Simulation summary

Calculations on Sr8Bi3AsTe2 (space group C2, monoclinic) with HSE06 yield a calculated E_gap of 1.63 eV.
With HSE06, we obtain for Cs2Rb6K4Na2Si4Te3F24 (space group R-3m, rhombohedral) a calculated E_gap of 2.89 eV.
Calculations on the cesium mercury telluride Cs2HgTe (space group Fm-3m, cubic) with HSE06 yield a calculated E_gap of 2.44 eV.
Calculations on the cesium bismuth oxide Cs3BiO3 (space group P213, cubic) with r²SCAN+rVV10 yield a calculated E_gap of 3.55 eV.
With HSE06, we obtain for HfF3 (hafnium(III) fluoride) (space group Pnma, orthorhombic) a calculated E_gap of 2.30 eV.
With r²SCAN, we obtain for intermetallic TiTa2Ru8Al7 (space group Cmmm, orthorhombic) a calculated E_gap of 0.00 eV.
Calculations on intermetallic Hf3Ni3Pt9In (space group P-6m2, hexagonal) with r²SCAN yield a calculated E_gap of 0.00 eV.
Calculations on the lutetium yttrium carbide Lu2Y2C3 (space group I-4, tetragonal) with HSE06 yield a calculated E_gap of 1.12 eV.
With HSE06, we obtain for MgHg3Te4 (space group I-42m) a calculated E_gap of 0.80 eV.
Calculations on CuSbF6 (cuprous hexafluoroantimonate) (space group R-3, rhombohedral) with r²SCAN yield a calculated E_gap of 0.00 eV.
Calculations on BeB12H12 (space group R-3, rhombohedral) with HSE06 yield a calculated E_gap of 6.74 eV.
Calculations on intermetallic Y2CoCuSn2 (space group P21/m, monoclinic) with r²SCAN yield a calculated E_gap of 0.00 eV.
With r²SCAN, we obtain for rock-salt lanthanum mononitride (space group Fm-3m, cubic) (no spin) a calculated E_gap of 0.20 eV.
With r²SCAN, we obtain for the titanium rhenium carbide Ti3Re2C4 (space group R-3m, rhombohedral) a calculated E_gap of 0.00 eV.
Calculations on MgMnSiO4 (magnesium manganese orthosilicate) (space group Pnma, orthorhombic) with r²SCAN+U yield a calculated E_gap of 3.59 eV.
Calculations on K2BiNbO6 (space group R3) with HSE06 yield a calculated E_gap of 2.61 eV.
With G0W0 with spin-orbit coupling, we obtain for LiTeO2Br (space group P21/m, monoclinic) a calculated E_gap of 4.12 eV.
Calculations on BiSbO4 (bismuth antimonate) (space group Pnna, orthorhombic) with HSE06 yield a calculated E_gap of 4.18 eV.
Calculations on ZnInGa2As3Te (space group Cmc21, orthorhombic) with HSE06 yield a calculated E_gap of 1.17 eV.
With HSE06, we obtain for Li4Pr2BeSiO8 (space group P-42m, tetragonal) (remark: 4f levels left out) a calculated E_gap of 5.61 eV.
Calculations on the magnesium titanium oxide Mg4Ti3O10 (space group C2, monoclinic) with HSE06 yield a calculated E_gap of 4.85 eV.
Calculations on Fe2O3 (diiron trioxide) (space group Cmc21, orthorhombic) with HSE06 yield a calculated E_gap of 4.16 eV. When Fe2O3 (α) is measured, the band gap is 2.2 eV (n-type).
With HSE06, we obtain for AlHSiO4 (space group P2/m, monoclinic) a calculated E_gap of 7.53 eV.
With HSE06, we obtain for BeZnAsI (space group P21/m) a calculated E_gap of 2.20 eV.
Calculations on the bismuth iridium sulfide BiIrS (space group P213, cubic) with G0W0 with spin-orbit coupling yield a calculated E_gap of 1.10 eV.
With DD-RSH-CAM with spin-orbit coupling, we obtain for chalcopyrite magnesium germanium diphosphide a calculated E_gap of 2.23 eV. In experiments on MgGeP2 (sphalerite, F-43m), the band gap is 2.0 eV.
With G0W0 with spin-orbit coupling, we obtain for BiGaSe3 (space group Ama2) a calculated E_gap of 1.82 eV.
Calculations on Be2GeSiN4 (space group I-4, tetragonal) with evGW0 yield a calculated E_gap of 5.56 eV.
With HSE06, we obtain for NaSbOF4 (space group C2/c, monoclinic) a calculated E_gap of 5.49 eV.
With HSE06, we obtain for Li6TaSb17O48 (space group C2) a calculated E_gap of 2.53 eV.
With r²SCAN+rVV10, we obtain for Li2Hg3Cd6GeTe4Se8 (space group P222, orthorhombic) a calculated E_gap of 0.71 eV.
With r²SCAN, we obtain for TiW2N5 (space group Cmcm) a calculated E_gap of 0.00 eV.